DFT-r2SCAN predicts that Ir₂BeZn (Fm3̄m) has a calculated density of 15.46 g cm⁻³, an energy relative to competing phases of 141 meV per atom, a cohesive energy E_c of 5.13 eV atom⁻¹ and a total DOS at the Fermi energy of 0.80 per eV per atom.
r²SCAN+rVV10 predicts that KMgPO4 (Pna21) has a volume of 14.1 Å3/atom.
r²SCAN+rVV10 gives BeWN₂ (R3m) a volume of 8.8 Å3/atom.
DFT-r2SCAN gives ZnHfF₆ (Fm3̄m) a calculated density of 4.59 g cm⁻³, an energy relative to competing phases of 14 meV per atom and a cohesive energy E_c of 5.14 eV atom⁻¹.
r²SCAN+D4 predicts that LiCu5I6 (P3m1) has a formation energy of -0.36 eV atom⁻¹.
DFT-HSE06 gives NaPa₃O₈ (Pm3̄m) a calculated VBM–CBM gap of 4.04 eV.
r²SCAN+rVV10 predicts that NaNbO₃ (R3m) (remark: without LO-TO splitting) has an ω_max(Γ) of 639 1/cm.
r²SCAN+D4 gives CuHgSBr (Pmma) a smallest separation ΔE_min to the next band for near-edge hole states of 0.00 eV, a lowest hole effective mass in any crystal direction of 0.42 m_0, a highest hole effective mass in any crystal direction of 12.8 m_0, a vertical energy spacing from the valence band edge to the next band below of 0.10 eV and a limited electron DOS mass of 0.32 m_0.
DFT-HSE06 gives BaRhIrP2 (P3121) a calculated VBM–CBM gap of 0.29 eV.
r²SCAN+rVV10 predicts that TlCuO (Cmcm) has a net magnetic moment μ of 0.00 μ_B/atom.
phonons at Γ and the response to a field (r²SCAN) gives YBiBr₆ (P312) (temperature: 300, bands: hse06, carriers: holes, doping: 19) a static permittivity entered in the AMSET transport calculation of 7.9 and an effective PO phonon energy ħω_PO of 22 meV.
DFT-PBE predicts that PdAl₂ (Fm3̄m) (wavelength: 633, thickness: 10) has a lowest plasma energy E_p over electric-field directions of 8.27 eV, a photon-energy span of the optically clear window above the lowest-lying plasmon mode of 0.00 eV, an optical reflectivity at a wavelength of 633 nm of 89 %, a plasmonic figure of merit −ε′/ε″ at 633 nm of 4.23, a lightness in CIE L*a*b* colour space of 87 and a CIE a* of 6.
Boltzmann equation in r²SCAN gives Cs₄UO₅ (I4) (temperature: 300) an average lattice thermal conductivity at 300 K from the Boltzmann transport equation with r2SCAN of 1.21 W/(m K).
r²SCAN, of the electrons alone, at long wavelengths predicts that Ca2CdP2 (Cmc21) has a birefringence Δn of 0.063 and a RI of 2.891.
Boltzmann equation in r²SCAN gives LiCu₂NbS₄ (P4̄2m) (temperature: 300) an average lattice thermal conductivity at 300 K from the Boltzmann transport equation with r2SCAN of 4.82 W/(m K), a lattice thermal conductivity along the least conductive direction at 300 K (r2SCAN) of 2.02 W/(m K), a ratio of the largest to the smallest principal lattice thermal conductivity at 300 K calculated with r2SCAN of 3.1, a mean fractional phonon linewidth ⟨Γ/ω⟩ at T = 300 K from r²SCAN of 3.4 % and a relative coherence contribution to the lattice thermal conductivity at 300 K (BTE, r2SCAN) of 3 %.
r²SCAN+rVV10 gives ZrBr (R3̄m) a plasmonic figure of merit −ε′/ε″ at 633 nm of 0.00, an optical reflectivity at a wavelength of 633 nm of 32 %, a light transmittance τ_v of a layer of thickness 10 nm under daylight illumination of 43 %, a polarised reflectance contrast ΔR at 633 nm of 4 points, an average interband ε_2 from 800 to 2500 nm of 6.3 and a mean absorption cross section per unit volume of a small sphere in water at wavelengths from 700 to 1350 nm of 3.7 μm² per μm³.